DFT results

rev-vdW-DF2 gives the reaction O2* → 2 O* on Rh(211) precovered with 1.7 (MeCp) per nm² (1.78 nm² cell) (remark: the layer has a lower arrangement that the search missed; counts from the reactant's rearranged layer; the top may be too high, as its layer is in a higher form than the reactant's) a d(O–O) at the saddle point for the bond being cleaved of 1.69 Å, a rigid-slab imaginary frequency at the first-order saddle point, given as a positive number of 399 cm⁻¹, a q_Bader(ads) at the TS of -0.92 e and an E_ZPE(TS) − E_ZPE(IS) of -0.03 eV.